First-principles data

With r2SCAN on r2SCAN+rVV10 geometries, we obtain for a free-standing (111) film of 6 cation layers cut from polar orthorhombic (Pca21) HfO2 (polar axis c, with 1 × (OH⁻ added on the positive face and H⁺ added on the negative face), doped with 2 Gd for Hf and 1 O vacancy per 45 Å² cell, dopants in the outermost cation layer at the polarization's negative face) (remark: not checked against measurements; includes a lasting rearrangement of the host) a solution energy relative to bixbyite Gd2O3 and monoclinic HfO2 of -0.517 eV per Gd.